Simulation summary

Crystal & Symmetry & Method & Result \\
\hline
orthorhombic gadolinium hafnium sulfide Gd$_{2}$HfS$_{5}$ & Pnma, No. 62 & DFT (r2SCAN) & number of 5d electrons per gadolinium atom in filled states 1.8; number of 4f electrons per gadolinium atom in filled states 7.1; Gd 4f-band center vs. VBM (occupied states) -4.78 eV; number of 5d electrons per hafnium atom in filled states 2.6; number of 3p electrons per sulfur atom in filled states 4.7; S 3p-band center vs. VBM (occupied states) -2.57 eV \\
rhombohedral zinc iron aluminum oxide Zn$_{2}$FeAl$_{3}$O$_{8}$ & R$\bar{3}$m, No. 166 & GW (G0W0 from r2SCAN) & theoretical band gap E$_{g}$ 3.95 eV \\
monoclinic potassium beryllium fluoride KBe$_{2}$F$_{5}$ & C2, No. 5 & hybrid DFT (HSE06) & theoretical band gap E$_{g}$ 9.74 eV \\
triclinic C$_{12}$H$_{16}$Cl$_{3}$N$_{8}$Rh & P$\bar{1}$, No. 2 & r2SCAN+rVV10 & N–H nearest-neighbor distance 1.02 angstrom; C–H nearest-neighbor distance 1.07 angstrom; C–N nearest-neighbor distance 1.34 angstrom; Rh–N nearest-neighbor distance 2.04 angstrom; H–Cl nearest-neighbor distance 2.11 angstrom; Rh–Cl nearest-neighbor distance 2.34 angstrom \\
orthorhombic actinium thorium telluride AcThTe$_{6}$ & Amm2, No. 38 & r2SCAN+rVV10 & intraband plasma frequency 5.52 eV; rms Fermi velocity ⟨v_F²⟩^(1/2) 13.5 ×10⁵ m/s; interconnect figure of merit ρλ 21.9 ×10⁻¹⁶ Ω m²; minimum plasma frequency 0.23 eV; max. plasma freq. 6.76 eV; ρλ along the most favorable axis 14.6 ×10⁻¹⁶ Ω m² \\
orthorhombic Y-Ag-Al compound Y$_{3}$AgAl & Cmcm, No. 63 & DFT (r2SCAN) & average volume per atom 26.1 Å³/atom \\
tetragonal strontium gallium germanide Sr$_{2}$Ga$_{5}$Ge$_{3}$ & P$\bar{4}$m2, No. 115 & DFT (r2SCAN) & real part of the dielectric function at 633 nm 1.9; imaginary part of the dielectric function at 633 nm 23 \\
TaNb6Rh2 & C2/m & DFT (r2SCAN) & number of 5d electrons per tantalum atom in filled states 3.8; occupied Ta 5d band center relative to the Fermi level -2.58 eV; number of 4d electrons per niobium atom in filled states 4.2; occupied Nb 4d band center relative to the Fermi level -2.23 eV; number of 4d electrons per rhodium atom in filled states 8.2; occupied Rh 4d band center relative to the Fermi level -3.42 eV \\
Ca4CdO5 & C2/m & r2SCAN+SOC & valence-band spin splitting Δ$_{v}$ 0.00 meV; k-linear spin-splitting coefficient of the valence band 0.00 eV Å; conduction-band spin splitting 0.00 meV; spin-splitting strength α in the conduction band 0.00 eV Å \\
Pb2GeS4 & P21/c & r2SCAN+rVV10 shifted to the HSE06 gap & energy at which direct absorption first reaches 1 per micrometre 2.92 eV; theoretical offset of the absorption onset above the band gap 0.25 eV; energy at which direct absorption first reaches 10 per micrometre 3.22 eV; linear absorption coefficient (direct transitions, 589 nm) 0.00 per μm; ideal PCE at 0.5 μm absorber thickness (direct transitions only) 5.2 % \\
ε-Ag$_{2}$V$_{4}$O$_{11}$ & C2/m, No. 12 & r2SCAN+SOC & valence-band spin splitting Δ$_{v}$ 0.00 meV; k-linear spin-splitting coefficient of the valence band 0.00 eV Å; conduction-band spin splitting 0.00 meV; spin-splitting strength α in the conduction band 0.00 eV Å \\
tetragonal Mg-Ni-Rh-Ga compound MgNiRh$_{4}$Ga$_{2}$ & P4/mmm, No. 123 & DFT (r2SCAN) & mean net atomic charge of Mg from Bader analysis 1.61 e; mean net atomic charge of Ni from Bader analysis 0.30 e; mean net atomic charge of Rh from Bader analysis -0.74 e; mean net atomic charge of Ga from Bader analysis 0.52 e \\
Heusler Ir$_{2}$MnGa & - & DFT (r2SCAN) & ε$_{2}$ at 3 eV excluding the intraband (Drude) term 20; ε$_{2}$ at 5 eV excluding the intraband (Drude) term 10 \\
orthorhombic Tm-Pt-Ga compound Tm$_{3}$Pt$_{2}$Ga$_{9}$ & Immm, No. 71 & DFT (r2SCAN) & bulk modulus 102 GPa \\
monoclinic Ti-Nb-In compound TiNbIn & C2/m, No. 12 & DFT (r2SCAN) & formation energy from the elements -0.15 eV per atom \\
monoclinic Ca-Au-Al compound Ca$_{3}$Au$_{8}$Al$_{3}$ & C2/m, No. 12 & DFT (r2SCAN) & N_3d(E$_{F}$) of Ca in states/(eV·Ca atom) 0.36; N_5d(E$_{F}$) of Au in states/(eV·Au atom) 0.075; N_3p(E$_{F}$) of Al in states/(eV·Al atom) 0.56 \\